r2SCAN run on monoclinic WV2O8 in Cm, monoclinic finished: binding energy per atom relative to free atoms (SOC included) = 5.99 eV atom⁻¹